Simulation summary

| compound | symmetry | theory | formation energy from the elements [eV atom⁻¹] |
|---|---|---|---|
| KTe2 | Imm2 | r2SCAN+rVV10 | -0.67 |
| Ca₃Al₂As₄ | C2/c, monoclinic | HSE06 | -1.08 |